DFT results

At the DFT (PBEsol) level, PbSnTi2O6 (P4/mmm) (on the lattice of PbSnZr2O6) (remark: doubtful) shows a conduction-band effective mass of 0.74 mₑ.
At the DFT (PBE) level, VNBr (P-3m1) shows a net magnetization of 0.17 μ_B/atom.